Simulation summary

- GdNa3F6 [P21/c]: r²SCAN+rVV10 computed smallest valence-to-conduction band separation at the same k-point 6.51 eV
- RbNbO3 [I-43m]: r²SCAN+rVV10 computed smallest valence-to-conduction band separation at the same k-point 2.54 eV
- Y2Bi2Th3O12 [I4/mmm]: HSE computed smallest valence-to-conduction band separation at the same k-point 1.13 eV
- AgGaSi2P4 [I-42m]: HSEsol computed smallest valence-to-conduction band separation at the same k-point 1.31 eV, crystallographic density Dx 3.88 g/cc, decomposition energy (negative if stable) 49 meV/atom
- ZrNa2Cs2Te4 [C222]: HSE computed smallest valence-to-conduction band separation at the same k-point 2.51 eV
- RbKVO3 [Cmcm]: r²SCAN computed smallest valence-to-conduction band separation at the same k-point 1.42 eV
- LiKSi2O5 [Cm]: HSE computed smallest valence-to-conduction band separation at the same k-point 6.03 eV
- Be2CaNa2F8 [C2/c]: r²SCAN0 computed smallest valence-to-conduction band separation at the same k-point 11.10 eV, crystallographic density Dx 2.80 g/cc, decomposition energy (negative if stable) 9 meV/atom
- Rb2CuInCl6 [Fmm2]: HSE computed smallest valence-to-conduction band separation at the same k-point 2.79 eV
- La2Al3I12Br3 [R32]: HSE computed smallest valence-to-conduction band separation at the same k-point 4.28 eV
- BaP2 [C2/c]: HSE computed smallest valence-to-conduction band separation at the same k-point 1.41 eV
- La3PbTe3 [C2]: HSE computed smallest valence-to-conduction band separation at the same k-point 0.38 eV
- PbFCl-type SrBrF: HSE computed smallest valence-to-conduction band separation at the same k-point 6.39 eV, crystallographic density Dx 4.65 g/cc, decomposition energy (negative if stable) -31 meV/atom
- SnCuNaSe2 [P3m1]: HSE computed smallest valence-to-conduction band separation at the same k-point 1.10 eV, crystallographic density Dx 5.05 g/cc, decomposition energy (negative if stable) 37 meV/atom
- Bi2YO4Cl [P4/mmm]: GGA-PBE computed smallest valence-to-conduction band separation at the same k-point 1.69 eV
- NaOCN [I-4]: GGA-PBE computed smallest valence-to-conduction band separation at the same k-point 4.58 eV
- NbIn3Te4 [I-43m]: HSE computed smallest valence-to-conduction band separation at the same k-point 1.47 eV
- Pd3K2S4 [Fmmm]: HSE computed smallest valence-to-conduction band separation at the same k-point 2.11 eV
- NbRb4SbCl12 [P4/mmm]: HSE computed smallest valence-to-conduction band separation at the same k-point 0.45 eV
- delafossite RhCuO2 [R-3m]: r²SCAN computed smallest valence-to-conduction band separation at the same k-point 1.47 eV
- BrCl [Cmcm]: HSE computed smallest valence-to-conduction band separation at the same k-point 2.98 eV
- BiB2AsO6 [P1]: HSE computed smallest valence-to-conduction band separation at the same k-point 4.60 eV
- Cs2Po [Pnma]: r²SCAN+rVV10 computed smallest valence-to-conduction band separation at the same k-point 1.82 eV
- Fe3CrO6 [R32]: r²SCAN+U computed smallest valence-to-conduction band separation at the same k-point 2.26 eV
- PtHgO2 [P21/c]: HSE computed smallest valence-to-conduction band separation at the same k-point 2.23 eV
- H6Si2O [Imm2]: GGA-PBE computed smallest valence-to-conduction band separation at the same k-point 5.28 eV
- LiMn2F6 [P1]: r²SCAN+U computed smallest valence-to-conduction band separation at the same k-point 0.97 eV
- KInTe [Cmcm]: HSEsol computed smallest valence-to-conduction band separation at the same k-point 0.35 eV, computed E_gap with SO coupling 0.32 eV, crystallographic density Dx 4.39 g/cc, decomposition energy (negative if stable) -2 meV/atom
- betaII-FeLi2SiO4: r²SCAN computed smallest valence-to-conduction band separation at the same k-point 1.21 eV
- RuFeSr2O6 [Fm-3m]: r²SCAN+U computed smallest valence-to-conduction band separation at the same k-point 1.26 eV
- SnNb2O6 [C2/c]: HSE computed smallest valence-to-conduction band separation at the same k-point 2.78 eV, crystallographic density Dx 5.69 g/cc, decomposition energy (negative if stable) -8 meV/atom
- Cs2NiReO6 [P-1]: r²SCAN+U computed smallest valence-to-conduction band separation at the same k-point 2.02 eV